compound, symmetry, theory, result
Y2C2HBr, #8, linear response in r2SCAN, dimensionless e-ph coupling constant 0.81
BaB2Se4, #66, r2SCAN+rVV10, net magnetic moment μ 0.0 Bohr magnetons per atom